First-principles data

Crystal, Symmetry, Case, Functional, Remark, ⁹¹Zr anisotropic hyperfine coupling constant b (A∥ = a + 2b) [MHz]
monoclinic ZrO2, -, "interstitial C atom (C(i)), charge +1, spin 1/2, about C1 symmetry, nucleus: Zr with 7 O at 2.04 to 2.26 Å, 3.02 Å from the atom with the most spin", r2SCAN on HSE06 geometries, this charge is never the stable one; the isotropic part lacks core polarization; in a test radical the isotropic part was over 25% off the all-electron value, -2.36
ordered Hf0.5Zr0.5O2, Pc, "missing Hf atom (v(Hf)), polar orthorhombic phase, Hf and Zr in alternate (001) planes, charge -3, spin 1/2, about C1 symmetry, nucleus: Zr with 7 O at 2.03 to 2.31 Å, 4.14 Å from the atom with the most spin", HSE06, this charge is never the stable one; the isotropic part lacks core polarization, -3.26